{"formula": "tetragonal Zr4CoCu", "sg": "I422, No. 97", "xc": "rev-vdW-DF2", "near-Fermi-level density of states (DOS, window half-width ≈ 0.2 eV) [states/eV per atom]": 1.160}
{"formula": "SrAg4As2", "sg": "R-3m", "xc": "DFT-PBE", "near-Fermi-level density of states (DOS, window half-width ≈ 0.2 eV) [states/eV per atom]": 0.102}
{"formula": "Ruddlesden-Popper Sr2MoO4", "case": "uniaxial strain ε = +1.2% along [110]", "xc": "WC", "near-Fermi-level density of states (DOS, window half-width ≈ 0.2 eV) [states/eV per atom]": 0.369}
{"formula": "PtNi3Ge2Si2", "sg": "Pm", "case": "+4.5% biaxial strain in the (001) plane", "xc": "RPBE", "near-Fermi-level density of states (DOS, window half-width ≈ 0.2 eV) [states/eV per atom]": 0.288}